DFT results

DFT-HSE06 run on interstitial H near the interface of Si3N4 on the polar faces of Al0.25Ga0.75N, 0.1 Å into the amorphous Si3N4 from interface 2, the N face, (000-1), of Al0.25Ga0.75N against Si3N4, bonded to 1 N at charge +1, bonded to 1 Si at charge -1 (remark: one site in one model; the H stays a proton, with its electrons on the stack's own atoms; this method missed its lab check) finished: effective correlation energy U (charge 0) = -1.01 eV
HISS run on missing arsenic atom near the interface of In0.5Ga0.5P coherently grown on GaAs(001), 2.1 Å into the GaAs from interface 1, site bonded to 4 Ga (remark: one site in one model; includes a wider rearrangement of the stack; the same calculation in HSE06 missed its lab check) finished: effective correlation energy U (charge -1) = 0.42 eV